Computed values

| crystal | symmetry | case | method | calculated smallest direct gap [eV] |
|---|---|---|---|---|
| PbBi2S4 | R-3m | 2D sheet, 1 layer | SCAN | 1.514 |